DFT results

Q: What does transition-state theory on optB88-vdW//r2SCAN+rVV10 give for the reaction [C2H3O2]* + HfCpCl3 → Cl* + [C2H3O2]Hf(C5H5)Cl2* (HfCpCl3 = trichloro(cyclopentadienyl)hafnium) at a full inhibitor layer of acetic acid (bound by AcOH → C2H3O2* + ½ H2; 7.6 per nm²), less one molecule per cell, on clean (0001) surface of ruthenium (1.57 nm² surface unit cell, gas-phase pressure of 10 Pa) (remark: not checked against measurements; with estimated vibrations)?
A: The log10(r_net / s⁻¹) per site at 150 °C, competing reactions neglected is -7.2, the log10(r_net / s⁻¹) per site at 250 °C, competing reactions neglected is -6.3 and the log10(r_net / s⁻¹) per site at 350 °C, competing reactions neglected is -5.6.

Task: estimate the r2SCAN result for an Ag substitutional on Zn in B4 ZnO (q = -1) (remark: such values missed their lab check).
Answer: initial-state O 1s core-level binding energy shift relative to the pristine crystal, averaged over 3 atoms at 2.3 Å from the defect center (lower value of 2 inequivalent site types at that distance) -0.96 eV and initial-state O 1s core-level binding energy shift relative to the pristine crystal for an atom 2.3 Å from the defect center (higher value of 2 inequivalent site types at that distance) -0.86 eV

Q: What does transition-state theory on r2SCAN on r2SCAN+rVV10 geometries give for one CO molecule in a-SiCN:H with 39 at.% H (modeled as Si36N22C28H54) (remark: not checked against measurements; the glass is a bond-switching model; for the intact gas, which may also react with the glass; uncertain by an order of magnitude or more; a real film may be far more permeable; in some cells the gas only turns or shifts at the saddle)?
A: The base-10 logarithm of the dilute-gas permeability P in mol/(m s Pa) at 25 °C, median across 5 cells is -26.6, the base-10 logarithm of the dilute-gas permeability P in mol/(m s Pa) at 200 °C, median across 5 cells is -22.3 and the base-10 logarithm of the dilute-gas permeability P in mol/(m s Pa) at 400 °C, median across 5 cells is -20.1.

Task: estimate the r2SCAN result for interstitial O in a stack of a-SiO2 between Ru(0001) electrodes, O-enriched by 1.1 per nm² (interface 1, 9.4 Å from the electrode's outermost plane, within the amorphous SiO2, 10.5×10¹³ per cm²) (remark: one site in one model).
Answer: charge state of the defect when the electrode sets the Fermi level -1 e, defect-induced gain in Bader electrons of the electrode -0.55, charge state of the O atom by Bader charge partitioning -1.65 e and distance from the O atom to its nearest bonded neighbour, Si 1.58 Å

Q: What does ωB97M-V//ωB97X-D3(BJ) give for the gas-phase formation of Cl⁻ and SbCl2(PH3) from the loosely held adduct SbCl3(PH3)⁻ (remark: not checked against measurements)?
A: The energy change on dissociation at 0 K is 1.63 eV.

Q: What does ωB97X-D3(BJ) give for gaseous W(CO)4(OH2)⁺ (doublet, cation of: aquatetracarbonyltungsten)?
A: The widest C–W–O angle is 137 degrees.

Q: What does scalar-relativistic MP2 give for an isolated system of one neutral chlorine atom and one neutral palladium atom (lowest electronic state found, head-on collision, vs. center-of-mass energy) (remark: not checked against measurements)?
A: The r_min(E = 1000 eV) is 0.562 Å and the r_min(E = 3000 eV) is 0.3838 Å.

Q: What does r2SCAN give for H_i defect in amorphous In-Ga-Zn oxide, cation ratio In:Ga:Zn = 4:2:3 (site average, O bonded to 3×In + 1×Zn) (remark: a learned potential made the glass; not checked against measurements)?
A: The energy relative to the average O site, charge +1 is 0.05 eV.

Task: estimate the rev-vdW-DF2 result for a layer of adsorbed CHC on silicon-terminated NbSi2 (10-12) (in-plane cell area 1.53 nm²) (remark: not checked against measurements; the surface itself rearranges).
Answer: adsorbate formation energy averaged over the layer, 6.5 nm⁻², with chemical potentials set by CH4(g) and H2(g) 2.87 eV, adsorbate formation energy averaged over the layer, 7.8 nm⁻², with chemical potentials set by CH4(g) and H2(g) 2.99 eV and adsorbate formation energy averaged over the layer, 9.1 nm⁻², with chemical potentials set by CH4(g) and H2(g) 3.07 eV

Q: What does PBEsol give for the band of the O-H stretch of hydrogen-bonded OH2 bonded to Ga (the 3rd highest in wavenumber of 5 such; one mode per cell) on OH/H2O-terminated GaN(0001) (3:1 ratio, all surface Ga atoms capped) (in-plane cell area of 1.0 nm²) (remark: the slab has an unscreened polarization field)?
A: The mean length of the bonds involved in the stretch is 1.038 Å.

Task: estimate the LDA result for Sc- and F-doped o-HfO2 (Pca2₁), Sc on 3.12% of cation sites and F on 1.56% of anion sites (zero external stress, single Hf31ScO63F SQS cell, lowest-lying free (unconstrained) switching path found, 32-f.u. cell) (remark: not checked against measurements).
Answer: energy barrier to polarisation reversal, ΔEb 57.7 meV per formula unit

Task: estimate the r2SCAN + T-matrix and Boltzmann transport result for a Cu substitutional on Ga in cubic GaP (-2 charge state, 1 × 10²⁰ defects per cm³, excluding phonon scattering by free carriers) (remark: this method missed its lab check on dopants that give free carriers; the defect's scattering is probably a little low; the change in the bonds probably reaches beyond the atoms calculated).
Answer: drop in κ_lat at T = 300 K 19 % and increase in inverse thermal conductivity at 300 K 2.2 m K/kW

Q: What does r2SCAN+rVV10 with HSE06 band edges give for a Mo substitutional on B in h-BN (space group P63/mmc, hexagonal) (each chemical potential set to the energy per atom of the pure element) (remark: not converged with the cell's size; not checked against measurements)?
A: The formation energy ΔEf with the Fermi level at the center of the bandgap is 6.88 eV and the ground-state defect charge for EF − EV = Eg/2 is 1 e.

Task: estimate the ωB97M-V//ωB97X-D3(BJ) result for gaseous RuMeF2 (name: difluoro(methyl)ruthenium).
Answer: Ru 4d contribution to the orbital occupied by the extra electron at the optimized anion geometry 73 %, Ru 5s contribution to the orbital occupied by the extra electron at the optimized anion geometry 20 % and RMS radius of the excess-electron orbital in the relaxed anion 1.4 Å

Task: estimate the PBEsol result for anatase TiO2 with 4 Ti replaced by Te in a supercell of 8 formula units (SG P1, 1 SQS cell, unstressed, ideal-anatase axes a ≤ b) (remark: the same calculation in PBEsol on the r2SCAN+rVV10 structure missed its lab check; the anatase cell is partly reconstructed; functionals give different forms of the anatase cell).
Answer: high-frequency dielectric constant along a 5.96, electronic dielectric constant ε∞ along b 5.62 and high-frequency relative permittivity parallel to the c axis 5.90

Task: estimate the PBE0-D3(BJ)/SMD//B3LYP-D4 with 12 explicit outer waters result for the reaction [Fe(NH3)3(H2O)3]²⁺ ⇌ [Fe(NH3)3(OH)(H2O)2]⁺ + H⁺ in aqueous solution (remark: the same calculation in ωB97M-V/SMD missed its lab check; the method's mean absolute error on like measurements is 2.2 log units).
Answer: −log₁₀ Ka (T = 25 °C) 6.8

Q: What does rev-vdW-DF2 give for Mo(C6H6)(NH3)(ads) on β-Mo2N(001) (Mo/N-term.) (remark: this method missed its lab check; close to its periodic image, so may depend on the cell's size; some starts fell apart, so it may be short-lived)?
A: The reaction energy to form it from solid molybdenum and gaseous CH4, NH3 and H2 is 4.81 eV.

Task: estimate the PBEsol ΔSCF on r2SCAN+rVV10 geometries result for an O atom (bonded to C, and to Al and Ru of the surface) of intact adsorbed HCOOH on bare RuAl(110) (coverage 1.00 per nm²) (remark: its lab check passed, but had no case like this; at best metastable, as a reacted form is lower).
Answer: binding energy Eb of the oxygen 1s level with respect to the Fermi energy after calibration to one experimental line 531.56 eV

Q: What does TASK on r2SCAN geometries give for P6_3mc ZnO with a substitutional F_O concentration of 8.8×10²⁰ cm⁻³ (2.08% of O sites) (periodic neutral impurities, r2SCAN lattice of the undoped host, spin-orbit coupling neglected) (remark: the same calculation in HSE06 missed its lab check)?
A: The calculated Eg(charged) − Eg(neutral) for the undoped host with as many extra electrons in jellium is -0.045 eV, the absorption-edge blueshift for the pristine host with as many added electrons and a uniform compensating background is 1.059 eV, the optical mass m_opt with the donors replaced by host atoms and jellium at the same free-electron count is 0.431 m0 and the bare plasma frequency ωp of the dopant-free host with equally many electrons in jellium is 1.68 eV.

Q: What does LDA give for aluminum and niobium co-doped HfO2, antipolar orthorhombic phase (Pbca), at 6.25% and 6.25% of cation sites, respectively (zero external stress, random alloy modelled by one Hf28Al2Nb2O64 SQS) (remark: not checked against measurements)?
A: The smallest pseudocubic lattice constant is 4.918 Å, the median of the three pseudocubic lattice parameters is 4.977 Å and the length of the longest pseudocubic cell edge is 5.147 Å.

Task: estimate the B2GP-PLYP-D3(BJ)//ωB97X-D3(BJ) result for the gas-phase dissociative ionization e⁻ + Ge(O)Me → GeMe⁺ + O + 2 e⁻ (remark: not checked against measurements).
Answer: thermodynamic threshold (T = 0 K) 11.59 eV

Task: estimate the a collision-limit estimate on ωB97M-V//PBE0-D3(BJ) result for the gas-phase reaction InCl(NMe2)2 → InCl(NMe2) + NMe2 (remark: not checked against measurements; a structure keeps a stray imaginary mode).
Answer: common logarithm of an upper bound on the high-pressure-limit rate constant in s⁻¹ at 200 °C -3.4, common logarithm of an upper bound on the high-pressure-limit rate constant in s⁻¹ at 300 °C 0.9 and common logarithm of an upper bound on the high-pressure-limit rate constant in s⁻¹ at 400 °C 3.9

Q: What does PBEsol give for C-doped polar orthorhombic Hf0.5Zr0.5O2 (Pca2₁) with C on 12.5% of cation sites (zero external stress, random alloy modelled by one Hf14Zr14C4O64 SQS) (remark: linear only in small fields)?
A: The mean strain-clamped static permittivity, electronic plus ionic is 28.4, the static relative permittivity εr along the long axis a at constant strain is 19.4, the static dielectric constant along b at fixed strain is 26.7 and the polar-axis (c) static dielectric constant, strain-clamped is 39.1.

Q: What does LAK on r2SCAN geometries give for an O atom (bonded to 2 Ga and 1 Zn; 2.85 Å from the defect) at an O vacancy holding one H (charge +1; as H on metal; the missing O was bonded to 1 In, 2 Ga and 1 Zn; nearest metals Ga at 1.7 Å, In at 2.5 Å, Ga at 2.6 Å, Zn at 2.7 Å and Ga at 3.4 Å) in low-density non-crystalline InGaZnO4 (mass density 5.53 g/cm³) (remark: such values missed their lab check; a learned potential made the glass)?
A: The nuclear quadrupole coupling constant C_Q of ¹⁷O is 4.89 MHz.

Q: What does HISS give for O_i defect in amorphous In-Ga-Zn oxide, cation ratio In:Ga:Zn = 1:1:2 (mean over sites, EF = Ec, versus ½O2) (remark: a learned potential made the glass; not checked against measurements, and a related check on crystals missed)?
A: The formation energy of the defect in the 0 charge state is 0.87 eV and the formation energy of the defect in the -2 charge state is -1.95 eV.

Q: What does CCSD(T)//ωB97X-D3(BJ) give for the GeBrI2 + I channel of gas-phase GeBrI3 dissociation (remark: not checked against measurements)?
A: The bond cleavage energy at 0 K is 2.30 eV.

Task: estimate the RPBE//rev-vdW-DF2 result for Co(0001) with adsorbed CH2CNHC (remark: the same calculation in rev-vdW-DF2 missed its lab check).
Answer: energy of formation from CH4(g), NH3(g) and H2(g) 5.84 eV

Task: estimate the LC-ωPBE-D3(BJ)/SMD//B3LYP-D4 result for the aqueous scission of the silicon–oxygen bond in Si(OSiH3)3-OSiH3 (a molecular model for SiO2) by HF in the presence of H3O⁺ (microsolvated by 3 additional H2O, c(preassociated etchant) = 1 mol/L, associative path) (remark: this method missed its lab check; in ωB97M-V/SMD it lies below a neighboring minimum, so is no barrier from that side).
Answer: Gibbs free energy of the second transition state (H transfer) relative to the separated reactants at 25 °C 68.3 kJ/mol and G(TS3, Si-O breaking) − ΣG(isolated reactants) at 25 °C 62.8 kJ/mol

Q: What does r2SCAN+rVV10 on rescaled r2SCAN geometries give for a H interstitial in VSi2 (space group P6222, hexagonal) (another low-energy site, H coordinated by 2 V and 2 Si, 1.62 Å from the closest ideal Si lattice site) (remark: not checked against measurements)?
A: The relative energy E_rel with respect to the site most favoured by r2SCAN (H with 2 V and 2 Si neighbours, no zero-point correction) is 0.22 eV.

Task: estimate the PBE0-D3(BJ)//ωB97X-D3(BJ) result for the homogeneous gas-phase silylation step Al(CH3)2Cl + SiHCl3 → Al(SiCl3)(CH3)2 + HCl (remark: not checked against measurements; the saddle lies below the separated products).
Answer: enthalpic barrier at 298 K from infinitely separated reactants along the singlet reaction path 130.1 kJ/mol

Task: estimate the ωB97M-V//r2SCAN+rVV10 result for adsorbed atomic Cl on substrate-free monolayer WSe2 (0.66/nm² coverage) (remark: not checked against measurements).
Answer: adsorbate binding energy Eb (more negative = stronger binding) -0.60 eV and E(adsorbate/surface) − E(surface) − ½E(Cl2) 0.65 eV

Q: What does transition-state theory with Eckart tunneling on CCSD(T)//ωB97X-D3(BJ) give for the gas-phase reaction HfCl4 + HOSiH2OSiH2OH → Hf(OSiH2OSiH2OH)Cl3 + HCl (path: direct proton transfer from the second OH; second reactant: a molecular model of a pair of neighbouring silanols; surface modeled: silica) (remark: not checked against measurements; overstated, as the saddle lies below the reactants; its basis overbinds saddles with such heavy atoms, so the barrier is probably too low)?
A: The log10 of the high-pressure-limit rate constant (cm³ molecule⁻¹ s⁻¹) at 100 °C is -9.6, the log10 of the high-pressure-limit rate constant (cm³ molecule⁻¹ s⁻¹) at 200 °C is -9.7, the log10 of the high-pressure-limit rate constant (cm³ molecule⁻¹ s⁻¹) at 300 °C is -10.3 and the log10 of the high-pressure-limit rate constant (cm³ molecule⁻¹ s⁻¹) at 400 °C is -11.0.